## a-InGaZnO$_{4}$ cooled at a rate of 3 × 10¹² K/s, O atom (bonded to 3 In and 1 Zn; 3.39 Å from the defect) at an O vacancy holding two H (charge 0; as two H on metals; the missing O was bonded to 1 In, 1 Ga and 2 Zn; nearest metals Ga at 1.9 Å, Zn at 2.2 Å, In at 2.4 Å, Zn at 2.5 Å and Ga at 3.5 Å)
HSE06 on r²SCAN geometries results
remark: such values missed their lab check; a learned potential made the glass
¹⁷O QCC (C_Q): 2.62 MHz

## amorphous mixed oxide of indium, gallium and zinc in the atomic proportions 1:1:2, O atom (bonded to 1 In and 3 Zn at 1.90 to 2.07 Å), defect-free, quenched sample 4
HSE06 on r²SCAN geometries results
remark: such values missed their lab check; a learned potential made the glass
¹⁷O QCC (C_Q): -3.72 MHz